{"compound": "first intermediate in the aqueous cleavage of the Ge-N bond of Ge(OH)3-NH2 (a cluster model of the oxidised surface of a nitride of Ge) by H2O2 (keeping its O-O bond)", "system": "3 further explicit waters, etchant at 1 mol/L, associative path; at this point: adduct", "method": "B3LYP-D4/C-PCM", "d(Ge–N) for the bond to the leaving group [angstrom]": 2.066}
{"compound": "gaseous Ge(NMe2)(OH)3", "method": "PBE0-D3(BJ)", "Ge-N bond distance, center to ligand [angstrom]": 1.796, "Ge-O bond distance, center to ligand [angstrom]": 1.765, "q(Ge) of the central atom, IAO [e]": 1.60, "central-atom Ge charge from Bader charge analysis [e]": 2.42}